The reaction N-SiH(NH2)2* + NH3 → N-Si(NH2)3* + H2 (co-reactant's ligand exchange; following N-H* + SiH2Cl2 → N-SiH2Cl* + HCl and then N-SiH2Cl* + NH3 → N-SiH2(NH2)* + HCl and then N-SiH2(NH2)* + NH3 → N-SiH(NH2)2* + H2; the grafted Si is bonded to one NH of the surface) on β-Si3N4(0001) (NH2: 6.0/nm², NH: 6.0/nm²) (1.50 nm² cell) was studied in r²SCAN+rVV10, where its length of the new Si-N bond in the product equals 1.71 Å.
Within DFT-r2SCAN, an O atom (bonded to 2 In and 2 Ga; 3.28 Å from the defect) at an O vacancy (charge 0; the missing O was bonded to 3 Ga; nearest metals Ga at 1.5 Å, Ga at 1.7 Å, Ga at 2.5 Å, Ga at 3.3 Å and Ga at 3.5 Å) in amorphous In-Ga-Zn-O (In:Ga:Zn = 1:4:1) (remark: such values missed their lab check; a learned potential made the glass) is found to have a quadrupole coupling C_Q of ¹⁷O of 3.27 MHz and a field-gradient asymmetry η of 0.45.
Within transition-state theory with Eckart tunneling on r²SCAN-D4//ωB97X-D3(BJ), the gas-phase silylation MoH2Cp2 + Si2Cl6 → MoH(SiCl3)Cp2 + SiHCl3 (remark: not checked against measurements; part of the path wasn't followed, so the barrier may be higher) is found to have a log10 of the rate constant in cm³ molecule⁻¹ s⁻¹ (100 °C, high-pressure limit) of -27.5, a log10 of the rate constant in cm³ molecule⁻¹ s⁻¹ (200 °C, high-pressure limit) of -25.1, a log10 of the rate constant in cm³ molecule⁻¹ s⁻¹ (300 °C, high-pressure limit) of -23.6 and a log10 of the rate constant in cm³ molecule⁻¹ s⁻¹ (400 °C, high-pressure limit) of -22.4.
Within RPBE//r²SCAN+rVV10, the reaction H2O(g) + C2H5* → OH* + C2H6(g) (exchange with a surface group; the molecule's H atom bonds to the surface group's C atom, and the rest of the molecule stays on the surface) at a surface Ga atom on otherwise clean (11-20)-oriented GaN surface (a neighbouring N bears H, 1.14 nm² cell) (remark: not checked against measurements) is found to have an adsorption energy before reaction (negative if bound) of -0.95 eV, a reaction energy (from the separated reactants to the separated products) of -0.38 eV, a reaction energy (from the separated reactants to the separated products, at the best site found) of -1.06 eV, a reaction energy (from the separated reactants to the adsorbed products, before desorption) of -0.20 eV and a desorption energy of the gaseous product of -0.18 eV.
Within DFT-PBEsol, the band of the rock of CH3 bonded to C (mixed with the skeletal bend at Mo bonded to three N and Si; skeletal bend at C bonded to three C and N; the 4th highest in wavenumber of 5 such; one mode per cell) at the reacting site after the step Si-H* + Mo(NtBu)2(NMe2)2 → Si-Mo(NtBu)2(NMe2)* + HNMe2 on Si(100)-(2×1)-H phase with all dimers doubly occupied as H–Si–Si–H (1.2 nm² cell) (remark: the product may have lower forms) is found to have a harmonic wavenumber of 527 cm-1.
A Pt interstitial (Pt_i) in wurtzite aluminum nitride (neutral, 1e20 defects/cm³, 300 K, relaxation-time approximation) was studied in HSE06 (partly with r²SCAN force constants) + T-matrix and Boltzmann transport (remark: the same calculation in r2SCAN missed its lab check), where its phonon frequency (below which 50% of the heat is carried) equals 6.7 THz and its phonon mean free path (below which 50% of the heat is carried) equals 36 nm.
An O atom (neighbours Ga at 1.85 Å (which has 4 O), Ga at 1.90 Å (4 O), Zn at 2.19 Å (5 O), Ga at 2.26 Å (5 O); 3.11 Å from the defect) at an O vacancy with one H 3.9 Å away (charge -1; as H on metal; the missing O was bonded to 1 Ga and 3 Zn; the metals nearest to the vacant site are Ga at 1.6 Å, Zn at 1.6 Å, Ga at 2.0 Å, Ga at 3.2 Å and Ga at 3.3 Å) in amorphous In-Ga-Zn-O (In:Ga:Zn = 1:3:2) was studied in DFT-r2SCAN (remark: such values missed their lab check; a learned potential made the glass; it may ionize in a larger cell; metals trap two of the electrons, and in HSE06 such forms are almost never as stable as charge +1), where its quadrupole coupling C_Q of ¹⁷O equals 4.40 MHz and its field-gradient asymmetry η equals 0.74.
Within DFT-r2SCAN, fcc Ir Σ11 (113)[1-10] symmetric tilt grain boundary containing Hf solute (substituting on the most compressed Ir site, one solute atom per 0.86 nm²) (remark: this method missed its lab check) is found to have a segregation energy from a substitutional site in bulk Ir (negative if bound) of 0.07 eV.